Task: estimate the LDA result for LuYMg6 in P4/mmm (remark: doubtful).
Answer: electronic density of states near the Fermi level (within about 0.2 eV) 0.897 states/eV per atom

Q: What does LAK give for Pb2HgSeTe2 in I4/mmm?
A: The electronic density of states near the Fermi level (within about 0.2 eV) is 0.155 states/eV per atom.

Q: What does rMS-RPBEl give for Pd4InGa5 in Cm?
A: The electronic density of states near the Fermi level (within about 0.2 eV) is 0.280 states/eV per atom.

Task: estimate the HSE result for SrCa4Ag5 in P4/mmm (under biaxial strain of +1% in the (001) plane).
Answer: electronic density of states near the Fermi level (within about 0.2 eV) 0.609 states/eV per atom

Task: estimate the HSE result for FeIr6Cu in P4/mmm.
Answer: electronic density of states near the Fermi level (within about 0.2 eV) 0.637 states/eV per atom, spin polarization around the Fermi energy -22.10 % and highest spin magnetic moment among all atomic sites 3.609 μ_B

Q: What does GGA-PBEsol give for TcCuF6 in R-3 (remark: doubtful: the average over energy may be far from the value at the Fermi level itself, and can even change the other way)?
A: The electronic density of states near the Fermi level (within about 0.2 eV) is 1.518 states/eV per atom.

Q: What does GGA-PBEsol give for Fe2Co5Ni in I4/mmm?
A: The electronic density of states near the Fermi level (within about 0.2 eV) is 1.028 states/eV per atom, the spin polarization around the Fermi energy is -55.92 %, the highest spin magnetic moment among all atomic sites is 2.540 μ_B, the MCA energy (positive for easy-axis anisotropy) is -0.008 meV/atom, the K_MCA (> 0 for an easy axis) is -0.128 MJ/m³ and the orbital magnetic moment μL of the most magnetic species is 0.047 μ_B.

Q: What does PBEsol+SOC give for brannerite (UTi2O6) (remark: doubtful)?
A: The electronic density of states near the Fermi level (within about 0.2 eV) is 0.780 states/eV per atom.

Q: What does r²SCAN give for Ta3W2Mo3 in Imm2 (under biaxial strain of -0.5% in the (010) plane)?
A: The electronic density of states near the Fermi level (within about 0.2 eV) is 0.508 states/eV per atom, the E_strain is 1.006 meV/atom and the average in-plane stress (σxx + σyy)/2 (tensile > 0) is -1.917 GPa.

Q: What does v2-sregTM give for Fe2PtAu3Ir2 in Pmmm (+1.6% biaxial strain in the (010) plane)?
A: The electronic density of states near the Fermi level (within about 0.2 eV) is 0.846 states/eV per atom, the spin polarization around the Fermi energy is -45.72 % and the highest spin magnetic moment among all atomic sites is 3.231 μ_B.

Q: What does LDA+SOC give for MoTa2Se3Te3 in P3m1?
A: The electronic density of states near the Fermi level (within about 0.2 eV) is 0.555 states/eV per atom.

Task: estimate the LDA result for In2Au4SbAs in I4/mmm (remark: doubtful).
Answer: electronic density of states near the Fermi level (within about 0.2 eV) 0.446 states/eV per atom

Q: What does GGA-PBEsol give for In2Zn5 in R-3m (remark: doubtful)?
A: The electronic density of states near the Fermi level (within about 0.2 eV) is 0.295 states/eV per atom.

Q: What does GAM give for AlMo5 in Cmmm?
A: The electronic density of states near the Fermi level (within about 0.2 eV) is 0.887 states/eV per atom.

Task: estimate the LDA result for Pt5AgSi in P4/mmm.
Answer: electronic density of states near the Fermi level (within about 0.2 eV) 0.757 states/eV per atom

Q: What does AM05 give for Cu8Ge in I4/mmm?
A: The electronic density of states near the Fermi level (within about 0.2 eV) is 0.263 states/eV per atom.

Task: estimate the optB88-vdW result for Zn3Hg2S4Te in Imm2 (under biaxial strain of +0.8% in the (001) plane).
Answer: electronic density of states near the Fermi level (within about 0.2 eV) 0.029 states/eV per atom

Q: What does r²SCAN give for PtPd2Al in P4/mmm?
A: The electronic density of states near the Fermi level (within about 0.2 eV) is 0.756 states/eV per atom, the average vF is 3.825 10⁵ m/s, the Voigt–Reuss–Hill shear modulus is 69.96 GPa, the E_Hill is 188.4 GPa, the stiffness matrix element C11 is 257.7 GPa and the stiffness matrix element C12 is 178.1 GPa.

Task: estimate the HSE result for AuIn2 in Fm-3m (+1.5% biaxial strain in the (110) plane).
Answer: electronic density of states near the Fermi level (within about 0.2 eV) 0.310 states/eV per atom, average vF 13.61 10⁵ m/s, E_strain 2.268 meV/atom and average in-plane stress (σxx + σyy)/2 (tensile > 0) 0.918 GPa

Q: What does r2SCAN+SOC give for AgAl4 in R-3m?
A: The electronic density of states near the Fermi level (within about 0.2 eV) is 0.297 states/eV per atom.

Task: estimate the GGA-PBEsol result for VMnIrRh in Pmmm (under biaxial strain of +4.5% in the (001) plane) (remark: doubtful).
Answer: electronic density of states near the Fermi level (within about 0.2 eV) 0.949 states/eV per atom, average vF 3.790 10⁵ m/s, spin polarization around the Fermi energy -22.76 %, highest spin magnetic moment among all atomic sites 2.273 μ_B, MCA energy (positive for easy-axis anisotropy) -0.408 meV/atom and K_MCA (> 0 for an easy axis) -4.852 MJ/m³

Q: What does LDA give for RhCoHgAl in F-43m?
A: The electronic density of states near the Fermi level (within about 0.2 eV) is 0.679 states/eV per atom, the average vF is 3.174 10⁵ m/s and the highest spin magnetic moment among all atomic sites is 0.000 μ_B.

Task: estimate the HSE result for PdPtSi2 in P4mm (-0.5% [100] uniaxial strain).
Answer: electronic density of states near the Fermi level (within about 0.2 eV) 0.132 states/eV per atom, E_strain 0.026 meV/atom and σ (uniaxial, tension positive) -0.238 GPa

Task: estimate the SOGGA11 result for Hf2PtSi2 in C2/m (on the lattice of Hf2NiSi2).
Answer: electronic density of states near the Fermi level (within about 0.2 eV) 0.446 states/eV per atom

Task: estimate the HISS result for CoCu3Al3 in R3m.
Answer: electronic density of states near the Fermi level (within about 0.2 eV) 0.211 states/eV per atom, spin polarization around the Fermi energy -1.57 % and highest spin magnetic moment among all atomic sites 1.868 μ_B

Q: What does r²SCAN give for TiCu3 in Pm-3m?
A: The electronic density of states near the Fermi level (within about 0.2 eV) is 1.201 states/eV per atom, the average vF is 2.682 10⁵ m/s, the spin polarization around the Fermi energy is 41.50 %, the stiffness matrix element C12 is 140.4 GPa, the stiffness matrix element C44 is 56.31 GPa and the highest spin magnetic moment among all atomic sites is 0.996 μ_B.

Task: estimate the r2SCAN+SOC result for YPd5Al4 in P4/mmm (remark: doubtful).
Answer: electronic density of states near the Fermi level (within about 0.2 eV) 0.370 states/eV per atom

Task: estimate the GGA-PBEsol result for SmInTeSe in R3m.
Answer: electronic density of states near the Fermi level (within about 0.2 eV) 2.822 states/eV per atom, average vF 0.753 10⁵ m/s, spin polarization around the Fermi energy 83.30 % and highest spin magnetic moment among all atomic sites 5.359 μ_B

Q: What does LDA give for CuNb2Sb3 in P-4m2?
A: The electronic density of states near the Fermi level (within about 0.2 eV) is 0.599 states/eV per atom.

Q: What does v2-sregTM give for Ba2Mg4GaSn3 in P-4m2 (+1.5% uniaxial strain along [001], other dimensions held)?
A: The electronic density of states near the Fermi level (within about 0.2 eV) is 0.375 states/eV per atom.

Q: What does r²SCAN give for SrAuPb2Ge in I4mm?
A: The electronic density of states near the Fermi level (within about 0.2 eV) is 0.363 states/eV per atom.

Task: estimate the r²SCAN result for Sc3RhNi2Ge3 in Amm2 (+6.75% shear strain between [001] and [010]).
Answer: electronic density of states near the Fermi level (within about 0.2 eV) 0.468 states/eV per atom, E_strain 17.54 meV/atom and stress in shear 5.234 GPa